DFT results

Formula  Symmetry  Case  Functional  Remark  Result
trigonal AuCu₃Sn₄  #164  iron dopant on a copper site (Fe_{Cu}) (next to 1 Au, 1 Cu and 6 Sn), substitution level 1/12  PBEsol  -  lattice constant a 4.149 Å; lattice constant c 10.28 Å; mean distance from the doped site to its 8 nearest neighbours 2.614 Å; change in volume per atom -0.747 %
monoclinic Cr₂TiS₄  #12  -  r2SCAN  -  net moment 0.9 μB per atom
BaSrZrTiO6  Pmmm  -  r2SCAN0  doubtful: it includes the strain energy of another functional's geometry  energy of mixing from Ba2ZrTiO6 and Sr2ZrTiO6 in the P4/mmm structure 2.832 meV/atom
rhombohedral Ge₃Si₁₁  #160  -  rev-vdW-DF2  -  calculated widest gap near the Fermi level 0.534 eV; calculated gap between filled and empty levels 0.534 eV
tetragonal NbMo  #141  (110) surface, 6.7-Å-thick slab  PBE  -  work function 4.2 eV
GaSc2AlN4  Pm  -  PBE  -  hole mass (harmonic mean over directions) 1.708 m_e
orthorhombic K₂SbNbO₆  #25  neutral antimony-site vacancy (V_{Sb}), supercell of 40 atoms  HSE06  -  calculated widest gap near the Fermi level 1.105 eV; calculated gap between filled and empty levels 0.101 eV; net spin moment of the cell 5 μB; largest spin moment on one atom 0.774 μB
trigonal K₃SO₂  #143  -  PBE  -  density 2.164 g/cm³; mean distance to the nearest neighbour 2.177 Å; lattice constant a 7.746 Å; lattice constant c 5.355 Å; mean distance from S to its nearest neighbour 1.702 Å; mean distance from O to its nearest neighbour 1.625 Å
monoclinic Sn₄Se₅S₃  #8  two-dimensional (2D) nanosheet, 1-layer  rVV10  doubtful  electron affinity 5.4 eV
monoclinic Y₂Sc₂AlInN₆  #8  -  PET-OMat-S (machine-learned potential)  -  bulk modulus 150 GPa
WMo₃Se₂Te₆  -  neutral tungsten-on-tellurium antisite (W_{Te}) (site 5 of 6) in a sheet, 24-atom host supercell, chemical potentials taken from the elemental phases  vdW-DF-C09  doubtful: it includes the strain energy of another functional's geometry  defect formation energy 4.1 eV
CoAgAl2  P4/mmm  (110) surface, 8.1 Å film  PBEsol  -  surface energy 1.6 J/m²
trigonal SnPtSSe₃  #156  phosphorus dopant on a selenium site (P_{Se}) (site 1 of 3), substitution level 1/12  PET-MAD-S 1.6 (machine-learned potential)  doubtful: it includes the strain energy of another functional's geometry  substitution energy 0.9 eV
cubic KSb₂  #227  neutral oxygen in an interstitial position (Oᵢ), supercell of 24 atoms  LDA  doubtful: the k-mesh, or the interpolation on it, may be too coarse  density of states within about 0.4 eV of the Fermi level 0.282 states/eV per atom
hexagonal InGaO3  P63/mmc  (10-10) surface, 11.4 Å film  PBE  -  electron affinity 4.7 eV
cubic MgLuLi₂  #225  (110) surface, 7.5-Å-thick slab  PBE  -  surface energy 0.8 J/m²
orthorhombic Sn₉Pb₃O₁₆  #21  -  optB86b-vdW  doubtful: it includes the strain energy of another functional's geometry  energy of formation -1.4 eV per atom
cubic Li₂AuGa  #216  (110) surface, 4.4-Å-thick slab  r2SCAN  -  surface energy 0.8 J/m²
SnGeSi4O12  C2  -  SCAN  doubtful: it includes the strain energy of another functional's geometry  energy of mixing from GeSi2O6 and SnSi2O6 in the C2 structure 4.041 meV/atom
monoclinic Hf₄ZrC₅  #12  (110) surface, 9.3-Å-thick slab  r2SCAN  -  density of states within about 0.2 eV of the Fermi level 0.199 states/eV per atom
TiSn2S6  -  sheet  WC  -  energy of formation -0.7 eV per atom
Li2TaNbO6  R3  neutral Ta-on-Li antisite (site 1 of 2), 40-atom cell  BLYP  doubtful  net spin moment of the cell 0.256 μB; largest spin moment on one atom 0.041 μB
GaAlNAs  R3m  (11-20) surface, 5.4 Å film  PBEsol  -  calculated band gap 0.3 eV
MgZn3O4  Amm2  (010) surface, 11.9 Å film  PBE  -  ionization potential 5.9 eV